{"formula": "rhombohedral Ba2SrTeO6", "sg": "#148", "case": "sodium dopant on a barium site, 1/8 substitution", "xc": "GGA-PBEsol", "ΔE_sub [eV]": 4.82}
{"formula": "trigonal SrRh2O6", "sg": "#162", "case": "platinum dopant on a rhodium site, 1/6 substitution", "xc": "HSE", "near-Fermi-level density of states (DOS, window half-width ≈ 0.4 eV) [states/eV per atom]": 0.133, "spin polarization ratio near the Fermi energy [%]": -99.99, "total spin magnetic moment of the cell [μB]": 11, "largest atomic spin magnetic moment [μB]": 0.968}
{"formula": "rhombohedral InSnBr3(11-20) surface", "sg": "#161", "case": "film 8.0 angstroms in thickness", "xc": "HSE", "electron affinity χ [eV]": 3.12}
{"formula": "orthorhombic Fe2Ir", "sg": "#63", "xc": "PBEsol+DMFT", "remark": "not the ground state", "largest long-lived d-shell local moment in the paramagnetic state [μB]": 0.628, "max. instantaneous d moment [μB]": 1.972, "quasiparticle mass enhancement factor m*/mb": 1.656}
{"formula": "tetragonal Ag7Cu3(101) surface", "sg": "#123", "case": "film 8.4 angstroms in thickness", "xc": "SOGGA", "near-Fermi-level density of states (DOS, window half-width ≈ 0.2 eV) [states/eV per atom]": 0.341}
{"formula": "RbTaSBr4", "sg": "C2", "case": "neutral Rb interstitial, 28-atom cell", "xc": "HSE06+D3(BJ)", "theoretical max. energy gap near EF [eV]": 2.296, "theoretical energy gap between occupied and unoccupied states [eV]": 0.375, "total spin magnetic moment of the cell [μB]": 1, "largest atomic spin magnetic moment [μB]": 0.531}
{"formula": "rhombohedral Mo2Si5C7", "sg": "#160", "case": "phosphorus dopant on a silicon site (site 4 of 5), 20% P-doped", "xc": "rVV10", "near-Fermi-level density of states (DOS, window half-width ≈ 0.4 eV) [states/eV per atom]": 0.281}
{"formula": "triclinic LiC2HO2(010) surface", "sg": "#2", "case": "film 4.7 angstroms in thickness", "xc": "DFT-LDA", "electron affinity χ [eV]": 3.40}
{"formula": "rhombohedral ordered Cd0.8Zn0.2Se0.2Te0.8(11-20) surface", "sg": "#160", "case": "film 6.7 angstroms in thickness", "xc": "GGA-PBEsol", "electron affinity χ [eV]": 3.83}
{"formula": "hexagonal ordered Ta0.5Nb0.5C", "sg": "#187", "case": "silicon dopant on a carbon site (next to 3 Nb and 2 Ta), 1/16 substitution", "xc": "HISS", "remark": "doubtful", "near-Fermi-level density of states (DOS, window half-width ≈ 0.4 eV) [states/eV per atom]": 0.290}
{"formula": "tetragonal Cu3Sc2AlSiSe8", "sg": "#81", "xc": "PET-OMat-S (machine-learned potential)", "single-crystal elastic constant C44 [GPa]": 21.04, "frequency of the highest optical mode at Γ in the computed cell [1/cm]": 392.0, "mixing energy relative to Cu3Sc3SiSe8 and Cu3Al3SiSe8 in the P-4 structure [meV per atom]": 3.109, "VRH Poisson's ratio": 0.356, "longitudinal wave velocity of the polycrystalline aggregate [km/s]": 3.889, "polycrystalline transverse sound velocity [km/s]": 1.841}
{"formula": "InAl2", "sg": "P-3m1", "xc": "r²SCAN", "formation energy [eV/atom]": 0.19}